Computed values

* Pm-3m NiAl(111) deposited on I4/mmm Ba2ZnN2(110), coincidence cell 4: r2SCAN+rVV10 (remark: this method failed a lab check: work of separation) work of separation per unit area 1.92 J/m²
* Pca21 HfO2(110) deposited on Aea2 Si2CN4(100): r2SCAN+rVV10 work of separation per unit area 2.20 J/m², minimum atom–atom distance between film and substrate 1.63 angstrom, potential step due to the interface dipole -1.09 eV
* P2/c ZnWO4(010) on Pmc21 ScAlN2(110) [wurtzite (10-10)]: r2SCAN+rVV10 work of separation per unit area 2.11 J/m², minimum atom–atom distance between film and substrate 1.89 angstrom, potential step due to the interface dipole 0.398 eV
* R-3m Sr3V2O8(01-12) deposited on Fm-3m PrN(100): r2SCAN+rVV10 work of separation per unit area 0.730 J/m², minimum atom–atom distance between film and substrate 2.46 angstrom, potential step due to the interface dipole -0.506 eV
* Fm-3m Rh(111) deposited on R-3m Sr3P2O8(0001): r2SCAN+rVV10 (remark: this method failed a lab check: work of separation) work of separation per unit area 0.717 J/m²
* Im-3m V(110) deposited on R-3c Ga2O3(0001): r2SCAN+rVV10 (remark: this method failed a lab check: work of separation) work of separation per unit area 2.36 J/m²
* Pnma MoO3(100) on Pm-3m BaZrO3(100): r2SCAN+rVV10 work of separation per unit area 0.565 J/m², minimum atom–atom distance between film and substrate 2.43 angstrom, potential step due to the interface dipole 1.46 eV
* R-3c CaCO3(10-14) deposited on Fddd InOF(100): r2SCAN+rVV10 work of separation per unit area 1.48 J/m², minimum atom–atom distance between film and substrate 2.13 angstrom, potential step due to the interface dipole -0.799 eV
* Sn(100)/MoC(10−11) interface: r2SCAN+rVV10 interface separation energy 2.44 J/m², Wad (capped at 2γ_metal) 1.19 J/m², Young's contact angle 0 degrees, separation between the metal and substrate slabs 2.21 angstrom
* P6/mmm TaB2(0001) deposited on Pnma BeAl2O4(100), coincidence cell 2: r2SCAN+rVV10 (remark: this method failed a lab check: work of separation) work of separation per unit area 2.28 J/m²
* W(110)/polar orthorhombic hafnia-type ZrO2(110) interface: r2SCAN+rVV10 (remark: this method failed a lab check: a work of adhesion's change between two substrates) interface separation energy 1.99 J/m², Wad (capped at 2γ_metal) 1.99 J/m², Young's contact angle 119 degrees
* P63/mmc Mg(0001) deposited on P-3m1 Ta2C(0001): r2SCAN+rVV10 work of separation per unit area 3.36 J/m², minimum atom–atom distance between film and substrate 3.02 angstrom, work function difference (film minus the substrate) -1.17 eV
* Fd-3m La2Hf2O7(110) deposited on F-43m YNiBi(110): r2SCAN+rVV10 work of separation per unit area 0.928 J/m², minimum atom–atom distance between film and substrate 1.99 angstrom, potential step due to the interface dipole -1.70 eV
* Pnma BiCuS2(001) deposited on P-3m1 AgScSe2(10-12): r2SCAN+rVV10 work of separation per unit area 0.500 J/m², minimum atom–atom distance between film and substrate 2.47 angstrom, potential step due to the interface dipole -0.160 eV
* Pnnm NiSb2(110) deposited on P63/mmc Mg(0001): r2SCAN+rVV10 work of separation per unit area 1.75 J/m², minimum atom–atom distance between film and substrate 2.61 angstrom, work function difference (film minus the substrate) 0.898 eV
* P63/m Nb3Se4(10-10) on Im-3m W(100): r2SCAN+rVV10 work of separation per unit area 2.73 J/m², minimum atom–atom distance between film and substrate 2.44 angstrom, work function difference (film minus the substrate) -0.923 eV
* P63/mmc Mo2GaC(0001) deposited on Fm-3m LaP(100): r2SCAN+rVV10 (remark: this method failed a lab check: work of separation) work of separation per unit area 2.84 J/m²
* P63/mmc Sr(0001) deposited on I41/a BaWO4(101): r2SCAN+rVV10 (remark: this method failed a lab check: work of separation) work of separation per unit area 0.801 J/m²
* Ibam SiS2(010) on P42/nmc ZrO2(001): r2SCAN+rVV10 work of separation per unit area 0.190 J/m², minimum atom–atom distance between film and substrate 3.10 angstrom, potential step due to the interface dipole -0.131 eV
* P-3m1 MgBe2N2(0001) on F-43m GaAs(111)B, fit 2: r2SCAN+rVV10 work of separation per unit area 0.741 J/m², minimum atom–atom distance between film and substrate 1.91 angstrom, potential step due to the interface dipole -0.843 eV
* P-3m1 Ni2In3(0001) deposited on F-43m InAs(111)A: r2SCAN+rVV10 (remark: this method failed a lab check: work of separation) work of separation per unit area 1.56 J/m²
* Fm-3m Xe(110) deposited on Immm Rb2PtS2(011): r2SCAN+rVV10 work of separation per unit area 0.139 J/m², minimum atom–atom distance between film and substrate 3.87 angstrom, potential step due to the interface dipole 0.0884 eV
* Fm-3m CaS(100) on I4/mmm La2O2Te(101), fit 2: r2SCAN+rVV10 work of separation per unit area 0.686 J/m², minimum atom–atom distance between film and substrate 2.36 angstrom, potential step due to the interface dipole 1.35 eV
* Im-3m Nb(100) deposited on Pbcn BiVO4(010): r2SCAN+rVV10 (remark: this method failed a lab check: work of separation) work of separation per unit area 2.73 J/m²
* Os(0001)/Ca-terminated CaTiO3(010) interface: r2SCAN+rVV10 (remark: this method failed a lab check: a work of adhesion's change between two substrates) interface separation energy 1.07 J/m², Wad (capped at 2γ_metal) 1.07 J/m², Young's contact angle 135 degrees
* Fm-3m ZrN(100) deposited on Pnma AlO2H(100): r2SCAN+rVV10 (remark: this method failed a lab check: work of separation) work of separation per unit area 0.627 J/m²
* P63/mmc Mg(0001) deposited on P-3m1 Li2CeN2(0001): r2SCAN+rVV10 (remark: this method failed a lab check: work of separation) work of separation per unit area 0.563 J/m²
* Pm-3m NbRh3(100) deposited on P6/mmm YB2(11-20): r2SCAN+rVV10 work of separation per unit area 3.93 J/m², minimum atom–atom distance between film and substrate 2.17 angstrom, work function difference (film minus the substrate) 1.55 eV
* F-43m InP(110) on R-3m NaInSe2(10-14): r2SCAN+rVV10 work of separation per unit area 0.623 J/m², minimum atom–atom distance between film and substrate 2.61 angstrom, potential step due to the interface dipole 0.960 eV
* Fd-3m TiW(100) [bcc (100)] deposited on P21212 As2SO6(001): r2SCAN+rVV10 (remark: this method failed a lab check: work of separation) work of separation per unit area 2.34 J/m²
* Fm-3m Au(111) deposited on I4/mmm Sm2O2Te(103): r2SCAN+rVV10 (remark: this method failed a lab check: work of separation) work of separation per unit area 1.20 J/m²
* Pm-3m TmTl(100) on Pnma SrHfO3(010): r2SCAN+rVV10 (remark: this method failed a lab check: work of separation) work of separation per unit area 2.21 J/m²